r2SCAN+rVV10 predicts that Zr$_{2}$ReTc intermetallic in Fm$\bar{3}$m, no. 225 has a density of 11.02 g/cm³, an energy above competing phases of 59 meV/atom, a cohesive energy of 6.96 eV/atom and a states at Fermi level of 0.73 per eV per atom. r2SCAN+rVV10 predicts that barium silver fluoride (Ba$_{4}$Ag$_{3}$F$_{11}$) in Immm, no. 71 has a density of 5.97 g/cm³ and a cohesive energy of 4.58 eV/atom. r2SCAN+rVV10 gives titanium aluminum nitride (Ti$_{3}$Al$_{2}$N$_{2}$) in R$\bar{3}$m, no. 166 a density of 4.24 g/cm³, a cohesive energy of 5.85 eV/atom and a states at Fermi level of 0.565 per eV per atom. r2SCAN+D4 gives CuNF in R$\bar{3}$m, no. 166 a density of 3.84 g/cm³.